{"formula": "Re2SSeTe2", "case": "sheet", "xc": "DFT (r2SCAN)", "electron affinity [eV]": 3.96}
{"formula": "monoclinic ordered InSbTe0.5S2.5", "sg": "Cm", "xc": "rVV10", "mean electron effective mass [m_e]": 0.35}
{"formula": "cubic ordered Ta0.75Nb0.25C", "sg": "Pm-3m", "xc": "DFT-PBEsol", "bulk modulus [GPa]": 340}
{"formula": "trigonal IrPdRu", "sg": "P3m1", "case": "V_Pd^{0} center (site 1 of 2), 54-atom cell, from the pure elements", "xc": "DFT-PBEsol", "formation energy [eV]": 1.42}
{"formula": "tetragonal PtRu", "sg": "P4/nmm", "case": "(1 1 0) surface, 7.6 Å film", "xc": "DFT (r2SCAN)", "work function [eV]": 5.29}
{"formula": "orthorhombic Cr5MoP4Zr", "sg": "Amm2", "xc": "SevenNet-l3i5 (machine-learned potential)", "formation energy [eV/atom]": -0.64}
{"formula": "bridgmanite (MgO3Si)", "case": "W_Mg center, 1 in 8", "xc": "DFT (r2SCAN)", "remark": "doubtful: two programs disagree under PBEsol", "largest spin moment on one atom [μB]": 1.082}
{"formula": "rhombohedral Al3FeZr2", "sg": "R-3m", "case": "Al_Zr^{0} center, 24-atom cell, from the pure elements", "xc": "DFT (r2SCAN)", "formation energy [eV]": 1.08}